Computed values

compound, symmetry, case, theory, remark, result, experimental value
Rh4Fe(101) surface, "I4/mmm, No. 139", 7.9 Å thin film, hybrid DFT (HSE06), not the ground state, density of states within about 0.2 eV of the Fermi level 0.598 states/eV per atom; spin polarisation near the Fermi level -9.28 %; largest spin moment on one atom 3.663 μB, -
GeSi5, "R3, No. 146", "neutral V_Si (site 5 of 6), 48-atom simulation cell", r²SCAN0, doubtful, calculated widest gap near the Fermi level 1.111 eV; calculated gap between filled and empty levels 1.111 eV, -
Hg4ZnSe2Te3, R3m, "(11-20) surface, 8.9 Å film", DFT (r2SCAN), -, surface energy 0.09 J/m2, -
Mo2V5(100) surface, "C2/m, No. 12", 4.5 Å thin film, vdW-DF2, -, density of states within about 0.2 eV of the Fermi level 1.453 states/eV per atom, -
AlAg2(010) surface, "P2_1/m, No. 11", 7.5 Å thin film, PET-OMat-S (machine-learned potential), -, surface energy 0.89 J/m2, -
Ni2MoSi2, "P4/mbm, No. 127", "As_Si, 1/12 substitution", DFT (r2SCAN), -, lattice constant a 6.746 Å; lattice constant c 2.629 Å; mean distance from the doped site to its 11 nearest neighbours 2.534 Å; change in volume per atom 1.097 %, -
Ta2ScLuO8, "P2, No. 3", -, DFT (r2SCAN), -, formation energy -3.52 eV/atom, -
NaCl-type PuP, -, -, hybrid DFT (HSE06), -, calculated band gap 0.00 eV, "band gap = 0 eV (a metal, no gap)"
Sc3Y5As7P, "R3m, No. 160", -, DFT (r2SCAN), -, bulk modulus 85 GPa, -
6H-SiC, -, "Cu_Si (site 1 of 3), 1/24 substitution", DFT (PBEsol), -, substitution energy 4.95 eV, -
2H-AlAgO2, -, "Fe_Al, 1/8 substitution", DFT (PBEsol), -, net spin moment of the cell 5 μB; largest spin moment on one atom 3.872 μB, -
NbTaTi2N4, "I4/mmm, No. 139", "C_N (next to 1 Nb, 1 Ta and 4 Ti), 1/20 substitution", optB88-vdW, -, density of states within about 0.4 eV of the Fermi level 0.430 states/eV per atom, -